DFT results

Formula	Theory	Remark	0 K thermochemical threshold energy [eV]
the gas-phase dissociative electron attachment e⁻ + ReO3Cl → ReO3 + Cl⁻	ωB97M-V//ωB97X-D3(BJ)	not checked against measurements	0.50
the gas-phase dissociative ionization e⁻ + Se(SH) → Se + SH⁺ + 2 e⁻	PBE0-D3(BJ)//ωB97X-D3(BJ)	not checked against measurements	13.19